{"formula": "Ba2Ir2BSn2", "sg": "C2/m", "case": "Ni at the Ir position (Ni_Ir), 1-in-8 replacement", "xc": "DFT (PBEsol)", "substitution energy [eV]": 0.67}
{"formula": "Ti3VSi2Ge2", "sg": "Pmmm", "case": "neutral Si-site vacancy (v_Si), supercell of 32 atoms", "xc": "HSE06 hybrid DFT", "density of states within about 0.4 eV of the Fermi level [states/eV per atom]": 0.455}
{"formula": "BaPdS2", "sg": "Cmcm", "case": "(110) surface plane, 5.7-Å-thick slab", "xc": "HSEsol", "remark": "doubtful: it includes the strain energy of another functional's geometry", "surface energy [J/m2]": 0.40}
{"formula": "SrYAgSSe2", "sg": "Cmcm", "case": "(110) surface plane, 7.8-Å-thick slab", "xc": "HSE03", "computed band gap [eV]": 2.58}
{"formula": "MoIr3", "sg": "P63/mmc", "case": "In substituting for Ir, 1 in 18", "xc": "rev-vdW-DF2", "density of states within about 0.4 eV of the Fermi level [states/eV per atom]": 0.706}
{"formula": "LiSnPbCl5", "sg": "P1", "xc": "r2SCAN meta-GGA", "mean electron mass [m_e]": 0.69}
{"formula": "Zr2RuPd", "sg": "P4/mmm", "case": "(110) surface, 6.8 Å film", "xc": "DFT (PBEsol)", "work function [eV]": 4.05}
{"formula": "La3Au2", "sg": "Fmmm", "xc": "r2SCAN meta-GGA", "density of states within about 0.4 eV of the Fermi level [states/eV per atom]": 1.014, "shear modulus (Hill average) [GPa]": 18.38, "Young's modulus (Hill average) [GPa]": 47.65, "Poisson's ratio (Hill average)": 0.297, "longitudinal speed of sound in a polycrystal [km/s]": 2.608, "transverse speed of sound in a polycrystal [km/s]": 1.402}
{"formula": "MgAgSn", "sg": "I4/mmm", "case": "Cu at the Ag position (Cu_Ag), 1-in-10 replacement", "xc": "r²SCAN+rVV10", "density of states within about 0.4 eV of the Fermi level [states/eV per atom]": 0.342}
{"formula": "TiSnS4", "sg": "P21/c", "case": "(001) surface, 12.2 Å film", "xc": "DFT (PBEsol)", "ionization energy [eV]": 5.39}
{"formula": "CV2", "sg": "P-3m1", "case": "Sn at the vanadium position (Sn_V), 1-in-18 replacement", "xc": "rev-vdW-DF2", "remark": "doubtful: it includes the strain energy of another functional's geometry", "substitution energy [eV]": 3.16}
{"formula": "RhAlCl6", "case": "Pt substituting for Rh in a sheet, 1 in 4", "xc": "GAM", "electron affinity [eV]": 5.41}